Simulation summary

DD-PBE0 on HSE06 geometries run on wurtzite aluminum nitride, complex formed by germanium replacing aluminum and calcium replacing aluminum, charge -1, spin 1/2, about C1 symmetry, nucleus: Ca with 5 N at 2.19 to 2.96 Å, part of the defect, 3.28 Å from the atom with the most spin (remark: this charge is never the stable one; the isotropic part lacks core polarization) finished: isotropic ⁴³Ca hyperfine coupling a = -0.04 MHz, axial ⁴³Ca hyperfine coupling b (A∥ = a + 2b) = -0.12 MHz
PBEsol ΔSCF on r2SCAN+rVV10 geometries run on monoclinic HfO2(-111) hydroxylated to 2.3 bridged and 2.3 terminal OH groups/nm², Zr atom (in C4H13N2OZr; bonded to O and 2 N, and to 2 O of the surface) of the adsorbed product of the step O-Zr(NMe2)3* + H2O → O-Zr(NMe2)2(OH)* + HNMe2 (earlier: Zr(NMe2)4 binds at O-H and loses NMe2 as HNMe2), coverage = 0.76/nm2 (remark: not checked against measurements; the product may have lower forms; less sure for a transition metal in a compound) finished: core-level Zr 3d5/2 binding-energy shift (relative to Zr bonded to 4 N in gaseous Zr(NMe2)4) = 0.95 eV